Computed values

PBEsol predicts that B at the Σ5(001) twist GB in fcc Rh (1.38 solute atoms per nm²) (remark: the same calculation in r2SCAN missed its lab check) has a segregation energy from its most stable site in bulk Rh (negative if bound) (most stable site) of -1.10 eV.